Computed values

Experiment gives unstrained FeAsS (P21/c) a band gap of 0.78 eV. With DFT-LDA, we obtain for iron arsenide sulfide (P21/c) (biaxially strained by -1.5% in the (100) plane) (remark: doubtful) a calculated E_g (direct) of 0.938 eV.

With r2SCANh, we obtain for LiK5Se3 (P-62m) a calculated E_g (direct) of 2.345 eV.

With DFT (PBEsol), we obtain for Ti2ZrPb3O9 (Pm) (under +3% shear between [100] and [010]) a calculated E_g (direct) of 2.331 eV.

With PBE0@PBE, we obtain for Al3As2PO12 (C2) a calculated E_g (direct) of 6.907 eV.

With PBE0, we obtain for Cd2Zn2S3Se (P3m1) a calculated E_g (direct) of 3.019 eV.

Calculations on ordered MoS0.25Se1.75 (Pm) with HSE06@PBE yield a calculated E_g (direct) of 1.529 eV.

With HSE06 hybrid DFT, we obtain for ZnCdMgO3 (P3m1) (biaxially strained by -0.5% in the (0001) plane) a calculated E_g (direct) of 1.284 eV.

Measurements on Mg3P2 (Ia-3) find a band gap of 1.6 eV (approximate value). Calculations on Mg3P2 (P-3m1) with DFT (PBEsol) yield a calculated E_g (direct) of 1.764 eV.